| Formula | Space group | Theory | Remark | ΔE_mix vs. Cmcm Y3Ge4 and Cmcm Y3Sn4 [meV atom⁻¹] |
|---|---|---|---|---|
| Y3Sn3Ge | Cmcm | GGA-PBEsol | doubtful: the cell and its end members may not have kept one structure | 39.31 |